First-principles data

Formula	Symmetry	Case	Functional	Remark	Result	experiment
Sn3PbSe4	Cmmm, #65	P atom occupying a Se lattice site (next to 1 Pb and 5 Sn), 1 in every 16 substituted	DFT-PBEsol	doubtful	energy of substitution 1.1 eV	-
Zn2Hf3	P4/mmm, #123	(101)-oriented surface, t_film = 6.3 Å	PET-MAD-S 1.6 (machine-learned potential)	-	surface energy γ 2.0 J/m²	-
Ta3B4	Immm	Sr substituting for Ta (7-fold site), 1 in 15	N12	doubtful: it includes the strain energy of another functional's geometry	energy of substitution 5.4 eV	-
PrZn3P3	P63/mmc	Au substituting for Zn (3-fold site), 1 in 18	DFT (r2SCAN)	doubtful: the cells may be in different spin or electronic states, so their differences needn't come from the stated change	energy of substitution 1.1 eV	-
CaSrGe	P4/nmm, #129	-	LAK	doubtful: it includes the strain energy of another functional's geometry	formation energy -0.6 eV per atom	-
SiO2	P1	C substituting for O (site 3 of 8), 1 in 32	DFT-PBEsol	-	calculated widest band gap in the vicinity of the Fermi level 2.335 eV; calculated highest occupied to lowest unoccupied eigenvalue gap 2.085 eV	undoped SiO2 (quartz, P3121): band gap = 9.0 eV (approximate)
21R-SiC	-	Se atom occupying a Si lattice site (site 1 of 7), x_Se = 14.3%	DFT (r2SCAN)	-	cell parameter a 3.092 Å; lattice parameter c 57.86 Å; mean distance between the dopant and its 4 nearest neighbours 2.313 Å; ΔV_atom/V_atom 10.39 %	-
SnPd2Tb	Fm-3m, #225	-	hybrid DFT (HSE06)	-	electronic density of states near the Fermi level (within about 0.2 eV) 0.401 states/eV per atom; spin polarization near the Fermi level -0.14 %; highest spin magnetic moment among all atomic sites 6.047 Bohr magnetons	-
GeSi13	Cm, #8	neutral Si vacancy (site 13 of 13), supercell of 28 atoms, under germanium-rich conditions	PET-OMAD-S (machine-learned potential)	-	E_form 3.1 eV	-
CaMgTi2O6	R3	-	hybrid DFT (HSE06)	-	cell parameter a 5.168 Å; lattice parameter c 14.31 Å	-
Au2Pd5V	I4/mmm, #139	-	hybrid DFT (HSE06)	-	calculated energy gap 0.0 eV	-
InGa2Te4	I-42m	-	DFT-PBEsol	-	calculated energy gap 0.0 eV	-
Rh4NiIn5	P4/mmm	Al substituting for In (site 1 of 3), 1 in 20	SOGGA11	-	electronic density of states near the Fermi level (within about 0.4 eV) 0.459 states/eV per atom	-
Y6As5S	C2/m	neutral Y vacancy (site 2 of 2), 36-atom cell	DFT (r2SCAN)	-	electronic density of states near the Fermi level (within about 0.4 eV) 0.131 states/eV per atom	-
Bi2SnBa2	Cmc21, #36	(100)-oriented surface, t_film = 9.4 Å	hybrid DFT (HSE06)	-	electron affinity (EA) 2.4 eV	-
Zn2Rh3Mo	P4/mmm, #123	(110)-oriented surface, t_film = 8.0 Å	PET-OMAD-S (machine-learned potential)	-	surface energy γ 2.2 J/m²	-
GaCuSiO4	I212121, #24	neutral F interstitial, 28 atoms/cell	RS-DDH	doubtful	calculated widest band gap in the vicinity of the Fermi level 1.283 eV	-
Mg2GeO4	Fddd	(001) surface, 8.1 Å film	hybrid DFT (HSE06)	-	electron affinity (EA) 3.2 eV	-
MnZr4	I4/m, #87	(110)-oriented surface, t_film = 11.0 Å	vdW-DF-C09	doubtful: it includes the strain energy of another functional's geometry	surface energy γ 1.8 J/m²	-
InAu2	I4/mcm, #140	(101)-oriented surface, t_film = 6.8 Å	hybrid DFT (HSE06)	-	electronic density of states near the Fermi level (within about 0.2 eV) 0.247 states/eV per atom	-
Zn2Cd2MgSe5	R3m, #160	(11-20)-oriented surface, t_film = 4.1 Å	optPBE-vdW	-	valence band maximum below the vacuum level 6.0 eV	-
InBi3Te6	Cmc21, #36	(110)-oriented surface, t_film = 9.6 Å	hybrid DFT (HSE06)	-	surface energy γ 0.0 J/m²	-
Hf3B2Bi	P63/mmc	neutral Bi vacancy, 36-atom cell, from the pure elements	DFT-PBEsol	-	E_form 2.2 eV	-
Sn2Ca	R-3m, #166	(11-20)-oriented surface, t_film = 11.1 Å	DFT (LDA)	doubtful: it includes the strain energy of another functional's geometry	surface energy γ 0.9 J/m²	-
L10 IrNb	-	Zr atom occupying an Ir lattice site, 1 in every 16 substituted	DFT-PBEsol	-	energy of substitution 1.4 eV	-
Pd7YSi2	I4/mmm, #139	neutral H interstitial, 30 atoms/cell	r2SCAN+D3(BJ)-ATM	-	electronic density of states near the Fermi level (within about 0.4 eV) 0.267 states/eV per atom	-
ZnAu4LaMg2	R-3m, #166	(11-20)-oriented surface, t_film = 11.3 Å	DFT-PBEsol	-	surface energy γ 1.0 J/m²	-
Ni2HfSi2	I4/mmm, #139	Zn atom occupying a Si lattice site, 1 in every 10 substituted	DFT-PBEsol	-	electronic density of states near the Fermi level (within about 0.4 eV) 0.597 states/eV per atom	-
MgCe	Pm-3m	-	hybrid DFT (HSE06)	doubtful	spin polarization near the Fermi level 70.58 %; highest spin magnetic moment among all atomic sites 0.452 Bohr magnetons	ordered moment = 1.85 μB (CsCl type, for Ce, 4.2 K)
FeLiC2O6	R-3, #148	N atom occupying an O lattice site, 1 in every 24 substituted	DFT-PBEsol	not the ground state	energy of substitution 3.5 eV	-
Be2SbN3	Cmc21, #36	-	DFT (r2SCAN)	-	average volume per atom 10 Å^3/atom	-
Al2Cu3Ni	P3m1, #156	Zn atom occupying an Al lattice site (site 1 of 4), x_Zn = 25%	DFT (LDA)	-	electronic density of states near the Fermi level (within about 0.4 eV) 0.508 states/eV per atom; total spin moment ms of the cell 0.001 Bohr magnetons; highest spin magnetic moment among all atomic sites 0.001 Bohr magnetons	-